First-principles data

DFT-r2SCAN gives amorphous InGaZnO4 (cooled at 270 K/ps) (remark: a learned potential made the glass) a proportion of Zn atoms with CN = 3 of 4 %, a proportion of Zn atoms with CN = 4 of 78 %, a proportion of Zn atoms with CN = 5 of 17 % and a proportion of Zn atoms with CN = 6 of 2 %. DFT-r2SCAN predicts that amorphous oxide of gallium and zinc, metal atomic ratio 1:5 (remark: a learned potential made the glass) has a proportion of Zn atoms with CN = 3 of 4 %, a proportion of Zn atoms with CN = 4 of 87 % and a proportion of Zn atoms with CN = 5 of 9 %.